First-principles data

Q: What does LAK on r2SCAN geometries give for an In atom (neighbours O at 2.13, 2.15, 2.24 and 2.26 Å; H at 1.86 Å; nearest metal Zn at 3.11 Å; 1.86 Å from the defect) at interstitial H (charge -1; as H on metal; nearest metals In at 1.9 Å, Zn at 1.9 Å, In at 2.3 Å, Ga at 3.1 Å and In at 3.3 Å) in low-density non-crystalline InGaZnO4 (mass density 4.75 g/cm³) (remark: such values missed their lab check, which had only other elements; a learned potential made the glass; usually not the lowest form at this charge; includes a lasting rearrangement of the glass; the sign means little, as η is near 1)?
A: The ¹¹⁵In C_Q is 208 MHz and the asymmetry parameter of the nuclear quadrupole interaction is 0.95.

Q: What does LAK on r2SCAN geometries give for an In atom (bonded to 5 O and 1 H; to 5 O without the defect; 1.97 Å from the defect) at interstitial H (charge -1; as H on metal; nearest metals Zn at 1.8 Å, In at 2.0 Å, In at 2.1 Å, Zn at 3.2 Å and In at 3.3 Å) in amorphous indium gallium zinc oxide with an atomic ratio of In:Ga:Zn = 10:1:1 (remark: such values missed their lab check, which had only other elements; a learned potential made the glass; usually not the lowest form at this charge)?
A: The ¹¹⁵In C_Q is 221 MHz.

Q: What does LAK on r2SCAN geometries give for an In atom (bonded to 5 O; 2.59 Å from the defect) at interstitial H (charge +1; as a hydroxyl; nearest metals In at 2.6 Å, In at 2.6 Å, In at 2.8 Å, In at 2.9 Å and In at 3.1 Å) in amorphous indium gallium zinc oxide with an atomic ratio of In:Ga:Zn = 3:1:1 (remark: such values missed their lab check, which had only other elements; a learned potential made the glass)?
A: The ¹¹⁵In C_Q is -178 MHz.

Task: estimate the r2SCAN result for an In atom (bonded to 5 O; 4.00 Å from the defect) at an O vacancy holding one H (charge +1; as H on metal; the missing O was bonded to 3 Ga; nearest metals Ga at 1.8 Å, Ga at 2.0 Å, Ga at 2.1 Å, Ga at 2.8 Å and Ga at 3.4 Å) in amorphous indium gallium zinc oxide with an atomic ratio of In:Ga:Zn = 1:4:1 (remark: such values missed their lab check, which had only other elements; a learned potential made the glass).
Answer: ¹¹⁵In C_Q -277 MHz and asymmetry parameter of the nuclear quadrupole interaction 0.71